Computed values

GFN1-xTB (tight binding) predicts that Ag3ClBr2 [No. 164] has a lowest optical phonon frequency at Γ (imaginary shown as negative) of 47.15 cm^-1.
PET-MAD-S 1.6 (machine-learned potential) predicts that NbP [No. 194] (remark: doubtful: it relaxed to a cell whose proportions differ from the given one's by over 8%) has a lowest optical phonon frequency at Γ (imaginary shown as negative) of 119.9 cm^-1.
PET-MAD-S 1.6 (machine-learned potential) gives CaZn2Si2 [No. 44] a lowest optical phonon frequency at Γ (imaginary shown as negative) of 24.71 cm^-1.
GFN1-xTB (tight binding) gives WMoS2Se2 [No. 187] (-0.5% biaxial strain in the (0001) plane) (remark: doubtful: it relaxed to a cell whose proportions differ from the given one's by over 8%) a lowest optical phonon frequency at Γ (imaginary shown as negative) of 24.50 cm^-1.
DFT-PBEsol predicts that L12 NiPd3 has a lowest optical phonon frequency at Γ (imaginary shown as negative) of 153.5 cm^-1.
PET-OMat-S (machine-learned potential) gives ScNbSi4 [I4/mmm] a lowest optical phonon frequency at Γ (imaginary shown as negative) of 82.54 cm^-1.
PBE+D3(BJ) gives Bi2Te2S [No. 166] (+2.4% biaxial strain in the (0001) plane) a lowest optical phonon frequency at Γ (imaginary shown as negative) of 38.96 cm^-1.
MACE-MPA-0+D3(BJ) (machine-learned potential) predicts that ScAlO3 [P63/mmc] has a lowest optical phonon frequency at Γ (imaginary shown as negative) of 134.2 cm^-1.
DFT-PBEsol predicts that TiO2 [No. 137] (on the lattice of ZrO2) has a lowest optical phonon frequency at Γ (imaginary shown as negative) of -142.2 cm^-1, an average ε∞ of 8.855 and an orientationally averaged refractive index in the long-wavelength limit of 2.976. As measured, unstrained TiO2 (anatase, I41/amd) has a refractive index of 2.6 (at 589 nm, single value). As measured, unstrained TiO2 (rutile, P42/mnm) has an electronic permittivity of 7.37 (weighted mean over directions).
revPBE+D3(BJ) predicts that anatase-type SnO2 has a lowest optical phonon frequency at Γ (imaginary shown as negative) of 142.5 cm^-1, an average ε∞ of 4.222 and an orientationally averaged refractive index in the long-wavelength limit of 2.055. As measured, SnO2 (P42/mnm) has an electronic permittivity of 4.1 (approximate value). As measured, SnO2 (tetragonal, P42/mnm) has a refractive index of 1.997 (293 K).
DFT-PBEsol predicts that GeSi3O8 [No. 5] (at 4 GPa) has a lowest optical phonon frequency at Γ (imaginary shown as negative) of 81.74 cm^-1.
rigid-ion Morse (force field) gives rutile-type ZrO2 [P42/mnm] a lowest optical phonon frequency at Γ (imaginary shown as negative) of 145.5 cm^-1.
DFT (LDA) predicts that PbTiO3 [No. 221] (on the lattice of PbSnO3) has a lowest optical phonon frequency at Γ (imaginary shown as negative) of -273.0 cm^-1.
DFT-PBEsol predicts that half-Heusler LuPtBi has a lowest optical phonon frequency at Γ (imaginary shown as negative) of 120.9 cm^-1.
DFT-PBE gives cubic perovskite LaAlO3 (+3.38% shear strain between [001] and [110]) a lowest optical phonon frequency at Γ (imaginary shown as negative) of 115.0 cm^-1.
bond-order (force field) predicts that ZnTe [No. 181] (+2.25% biaxial strain in the (0001) plane) (remark: doubtful: it relaxed to a cell whose proportions differ from the given one's by over 8%) has a lowest optical phonon frequency at Γ (imaginary shown as negative) of 42.65 cm^-1.
DFT-PBE gives γ-MoC a lowest optical phonon frequency at Γ (imaginary shown as negative) of 521.5 cm^-1.
EAM (force field) gives TiAgPt2 [No. 123] a lowest optical phonon frequency at Γ (imaginary shown as negative) of 93.85 cm^-1.
PET-MAD-S 1.6 (machine-learned potential) predicts that GeSi3 [No. 160] (+4.5% biaxial strain in the (0001) plane) has a lowest optical phonon frequency at Γ (imaginary shown as negative) of 99.73 cm^-1.
DFT-PBEsol predicts that BeZnS2 [No. 160] (+2% biaxial strain in the (0001) plane) has a lowest optical phonon frequency at Γ (imaginary shown as negative) of 110.8 cm^-1, an average ε∞ of 5.697, an orientationally averaged refractive index in the long-wavelength limit of 2.387 and a double refraction (ne − no) of 0.002.
MACE-MPA-0+D3(BJ) (machine-learned potential) gives Cs5SeCl3 [No. 189] a lowest optical phonon frequency at Γ (imaginary shown as negative) of -28.75 cm^-1.
DFT-r2SCAN predicts that TaVN2 [No. 25] (-3% uniaxial strain along [100]) has a lowest optical phonon frequency at Γ (imaginary shown as negative) of 241.2 cm^-1.
DFT-PBE gives a freestanding sheet of Sb2Se2Te (-1.5% biaxial strain in its plane) a lowest optical phonon frequency at Γ (imaginary shown as negative) of 44.90 cm^-1.
PET-OMat-S (machine-learned potential) predicts that TaAl [No. 123] has a lowest optical phonon frequency at Γ (imaginary shown as negative) of 214.3 cm^-1.
PET-OMat-S (machine-learned potential) gives In2GaP3 [No. 44] (-1.6% uniaxial strain along [001]) a lowest optical phonon frequency at Γ (imaginary shown as negative) of 66.97 cm^-1.
PET-MAD-S 1.6 (machine-learned potential) predicts that Au4Pb2P3Sb [No. 8] has a lowest optical phonon frequency at Γ (imaginary shown as negative) of 17.81 cm^-1.
SevenNet-l3i5 (machine-learned potential) predicts that SrCd2P2 [No. 164] has a lowest optical phonon frequency at Γ (imaginary shown as negative) of 72.80 cm^-1.
SevenNet-l3i5 (machine-learned potential) predicts that HfGeO4 [P-4m2] has a lowest optical phonon frequency at Γ (imaginary shown as negative) of -79.70 cm^-1.
DFT (LDA) gives AgNO2 [Imm2] (+1.2% uniaxial strain along [100]) a lowest optical phonon frequency at Γ (imaginary shown as negative) of 16.15 cm^-1.
DFT-PBEsol predicts that zinc-blende ZnS [F-43m] (+1.2% shear strain between [001] and [110]) has a lowest optical phonon frequency at Γ (imaginary shown as negative) of 277.8 cm^-1, an average ε∞ of 6.096 and an orientationally averaged refractive index in the long-wavelength limit of 2.469. In experiments on unstrained ZnS (cubic, F-43m), the electronic permittivity is 5.13 and the refractive index is 2.3 (at 1060 nm, 298 K).
DFT-PBE predicts that BaSrNCl [No. 160] (on the lattice of BaSrNBr) has a lowest optical phonon frequency at Γ (imaginary shown as negative) of 68.26 cm^-1.
DFT-PBEsol predicts that LaH3 [No. 225] (+1% uniaxial strain along [110]) has a lowest optical phonon frequency at Γ (imaginary shown as negative) of 330.3 cm^-1.